Calculated properties

| Compound | Method | Calculated bandgap energy [eV] | experiment |
|---|---|---|---|
| cubic perovskite BaTiO$_3$ | rVV10 | 1.8 | band gap = 3.41 eV (thermal gap from high-temperature equilibrium conductivity (above 600 C), conductivity minimum vs PO2) |